{"compound": "Os17Zr54", "space_group": "#71", "system": "(211) surface", "method": "DFT-r2SCAN", "surface energy γ [J/m²]": 1.9}
{"compound": "Ca3N2", "space_group": "#206", "system": "no spin", "method": "DFT-r2SCAN", "cell volume per atom [Å³/atom]": 19}